Simulation summary

| compound | space group | system | method | remark | result |
|---|---|---|---|---|---|
| Y2TiIr3 | P4/mmm | - | r2SCAN | - | N(E) within ~0.2 eV of E_F 0.453 states/eV per atom; Voigt–Reuss–Hill shear modulus 64.73 GPa; Hill Young's modulus E_H 171.5 GPa; C11 252.1 GPa; C12 93.75 GPa; C13 124.0 GPa |
| Gd2BiO2 | I4/mmm, #139 | - | PET-OMat-S (machine-learned potential) | - | atomic volume 21.3 Å3/atom |
| GaAl4N2As3 | I-4m2, #119 | pressurized to 3 GPa | r2SCAN | - | cell parameter a 3.642 angstrom; c 24.71 angstrom; volumetric mass density 4.360 g/cm3; average nearest-neighbor distance ⟨d_NN⟩ 2.144 angstrom; shortest bond length from As to its first coordination sphere 2.349 angstrom; first-shell As bond distance (max.) 2.367 angstrom |
| HfNb2WO10 | P4, #75 | pressurized to 10 GPa | PBEsol | doubtful | m_e* 1.93 m_0 |
| BaZnBi2 | I4/mmm, #139 | - | r2SCAN | - | atomic volume 32.4 Å3/atom |
| TaMo15 | Pm-3m, #221 | - | PBEsol | - | theoretical bandgap energy 0.00 eV |
| MoZrTiSe6 | Cm, #8 | - | r2SCAN+rVV10 | - | formation energy -1.07 eV atom⁻¹ |
| Sn3S4Se2 | - | sheet, +1.5% biaxial strain in its plane | r2SCAN | - | average nearest-neighbor distance ⟨d_NN⟩ 2.613 angstrom; thickness t measured between outermost atomic centres 3.201 angstrom; shortest bond length from Sn to its first coordination sphere 2.573 angstrom; first-shell Sn bond distance (max.) 2.720 angstrom |
| Au7Al | P-1, #2 | - | PBEsol | - | formation energy -0.13 eV atom⁻¹ |
| Zn2MoO4 | C2/c | +2.4% uniaxial strain along [010] | r2SCAN | - | atomic volume 13.5 Å3/atom |
| CoPtNiSi3 | Pmm2, #25 | - | PBEsol | - | formation energy -0.41 eV atom⁻¹ |
| Ti2MnRh2AuGa2 | P-4m2, #115 | - | r2SCAN | - | volumetric mass density 10.14 g/cm3; average nearest-neighbor distance ⟨d_NN⟩ 2.607 angstrom; cell parameter a 4.221 angstrom; c 6.366 angstrom; average nearest-neighbor distance at the 14-coordinate Au site 2.858 angstrom |
| CoPd5 | P-6m2, #187 | - | LDA | doubtful | magnetocrystalline anisotropy per atom (positive favours an easy axis over an easy plane) 0.035 meV atom⁻¹; volumetric magnetocrystalline anisotropy K_mc (positive for easy axis, negative for easy plane) 0.400 MJ/m³ |
| PtCo4Ni3 | P3m1, #156 | - | r2SCAN | - | bulk modulus B 216 GPa |
| potassium hexafluoroaluminate (K3AlF6) | Fm-3m, #225 | +1% (001) biaxial strain | GW (G0W0 from r2SCAN) | - | theoretical bandgap energy 10.48 eV |
| indium vanadate-III | - | +3% (001) biaxial strain, out-of-plane dimension fixed | DD-r2SCANH | - | theoretical bandgap energy 5.82 eV |
| Cd6S2SeTe3 | P3m1, #156 | - | SevenNet-l3i5 (machine-learned potential) | without LO-TO splitting | highest optical phonon frequency at Γ 252 cm⁻¹ |
| MgTi3Ir4 | R-3m | - | HSE06 | - | frequency of the lowest Γ-point optical mode (negative values denote imaginary frequencies) -54.11 cm⁻¹ |
| HfTi3Si2Ge2 | Pm, #6 | - | r2SCAN | - | shortest bond length from Si to its first coordination sphere 2.404 angstrom; first-shell Si bond distance (max.) 2.782 angstrom |
| Sr2MgBr6 | C2/m | - | SOGGA | - | m_e* 0.33 m_0 |
| Li2RaGeSe4 | I-42m, #121 | -1.6% strain applied along the [100] axis | PBEsol | - | m_e* 0.39 m_0 |
| CaVCrB6 | Imm2, #44 | +1.6% (001) biaxial strain, out-of-plane dimension fixed | HSE06 | - | theoretical bandgap energy 0.00 eV |
| TaSiGe | P3112 | -1.6% uniaxial strain along [0001] | HSE03 | - | N(E) within ~0.2 eV of E_F 0.292 states/eV per atom; elastic strain energy 5.611 meV atom⁻¹; uniaxial stress (+ tensile, − compressive) -7.612 GPa |
| Sc3Mn2PtGe3 | Amm2, #38 | FM ordering | PBEsol | - | formation energy -0.77 eV atom⁻¹ |